[PBEsol] tetragonal Ti2Pt2GeSi (space group P-4m2) (remark: doubtful): ε_s = 23.5
[r²SCAN+D4] Ga2AlBP4 (space group Amm2), -4.5% uniaxial strain along [010] (remark: doubtful): ε_s = 10.8
[r2SCAN] monoclinic Ca3Mg3N4 (space group C2) (remark: doubtful): ε_s = 19.4
[r²SCAN+D3(BJ)] zinc metasilicate ilmenite, pressure: 10 GPa: ε_s = 10.7
[PBEsol] coesite (silicon(IV) oxide), +1% isotropic strain within the (010) plane: ε_s = 5.3; vs lab value: unstrained SiO2 (amorphous, quartz glass): static permittivity 3.8
[PBEsol] Li4BaSb2 (space group R-3m) (remark: doubtful): ε_s = 18.7
[r2SCAN] orthorhombic K2Li2SnTe4 (space group Fmm2): ε_s = 9.6
[r2SCAN] rhombohedral Ga3AlN4 (space group R3m): ε_s = 9.4
[PBEsol] tetragonal ZnIn2SiN4 (space group I-42m) (remark: doubtful): ε_s = 12.1
[PBEsol] trigonal Ca2PbSe3 (space group P-3m1): ε_s = 20.3
[r2SCAN] rhombohedral Zn2ScGa3O8 (space group R-3m): ε_s = 11.9
[r²SCAN+D3(BJ)-ATM] Ba2Sn3O8 (space group C2/m): ε_s = 9.8
[r2SCAN] trigonal dipotassium hexafluorostannate (space group P-31m): ε_s = 4.7
[PBEsol] trigonal Na2LiRhH6 (space group P-3m1): ε_s = 6.8
[r2SCAN] hexagonal Fr3TeSe (space group P-6): ε_s = 7.8
[r2SCAN] monoclinic Sr2CdO2Br2 (space group C2/m): ε_s = 10.7
[r²SCAN+D4] trigonal BaBeSbH (space group P3m1): ε_s = 13.4
[r2SCAN] SiS2 (space group Fdd2): ε_s = 5.6
[PBEsol] hexagonal KHBr2 (space group P63/mmc): ε_s = 6.7
[PBEsol] orthorhombic Cd3Zn2Te5 (space group Imm2) (remark: doubtful): ε_s = 11.9
[r2SCAN] rhombohedral Rb3WO3F3 (space group R3), fixed K3WO3F3 cell: ε_s = 6.1
[LDA] cubic magnesium fluosilicate (space group Fm-3m): ε_s = 4.2
[PBEsol] rhombohedral Y3Lu3WO12 (space group R3): ε_s = 23.7
[PBEsol] RbK2Cu3AsP (space group R3m) (remark: doubtful): ε_s = 11.8